First-principles data

[DFT (r2SCAN)] KMoSbO5 (space group P21/c) (remark: without LO-TO splitting): highest-frequency Γ mode without LO–TO splitting = 947 cm-1